[r²SCAN] amorphous Si78Al22 oxide (remark: a learned potential made the glass): zero-frequency dielectric constant = 4.404
[r²SCAN] non-crystalline germanium lead oxide (Pb/(Ge+Pb) = 0.39) (remark: a learned potential made the glass): zero-frequency dielectric constant = 11.437
[r²SCAN] amorphous Zn33Ga31Sn24In12 oxide (remark: a learned potential made the glass): zero-frequency dielectric constant = 14.106
[r²SCAN] non-crystalline Se-As-Si-Ge (30 at.% As, 14 at.% Si and 5 at.% Ge, balance Se) (remark: a learned potential made the glass): zero-frequency dielectric constant = 8.689
[r²SCAN] amorphous Al76B15Si9 oxide (remark: a learned potential made the glass): zero-frequency dielectric constant = 7.636
[r²SCAN] non-crystalline Te-S-Ge (35 at.% S and 27 at.% Ge, balance Te) (remark: a learned potential made the glass): zero-frequency dielectric constant = 14.554
[r²SCAN] non-crystalline gallium zinc oxide (Zn/(Ga+Zn) = 0.26) (remark: a learned potential made the glass): zero-frequency dielectric constant = 11.473
[r²SCAN] non-crystalline aluminum yttrium hafnium oxide (Y/(Al+Y+Hf) = 0.28, Hf/(Al+Y+Hf) = 0.13) (remark: a learned potential made the glass): zero-frequency dielectric constant = 13.132
[r²SCAN] non-crystalline zinc gallium aluminum zirconium oxide (Ga/(Zn+Ga+Al+Zr) = 0.24, Al/(Zn+Ga+Al+Zr) = 0.17, Zr/(Zn+Ga+Al+Zr) = 0.07) (remark: a learned potential made the glass): zero-frequency dielectric constant = 11.940
[r²SCAN+rVV10] amorphous Ge15S70Te15 (remark: a learned potential made the glass): zero-frequency dielectric constant = 8.78
[r²SCAN] amorphous Hf56Si32Ta12 oxide (remark: a learned potential made the glass): zero-frequency dielectric constant = 11.491
[r²SCAN] non-crystalline SiAlON (25.2 at.% Si, 16.1 at.% Al, 27 at.% O and 31.7 at.% N) (remark: a learned potential made the glass): zero-frequency dielectric constant = 8.092
[r²SCAN] non-crystalline hafnium zirconium titanium aluminum oxide (Zr/(Hf+Zr+Ti+Al) = 0.25, Ti/(Hf+Zr+Ti+Al) = 0.23, Al/(Hf+Zr+Ti+Al) = 0.22) (remark: a learned potential made the glass): zero-frequency dielectric constant = 18.893
[r²SCAN] non-crystalline silicon barium boron oxide (Ba/(Si+Ba+B) = 0.23, B/(Si+Ba+B) = 0.05) (remark: a learned potential made the glass): zero-frequency dielectric constant = 6.846
[r²SCAN] non-crystalline hafnium aluminum tantalum oxide (Al/(Hf+Al+Ta) = 0.29, Ta/(Hf+Al+Ta) = 0.25) (remark: a learned potential made the glass): zero-frequency dielectric constant = 15.722
[r²SCAN] non-crystalline tantalum barium oxide (Ta0.84Ba0.16O2.26) (remark: a learned potential made the glass): zero-frequency dielectric constant = 18.153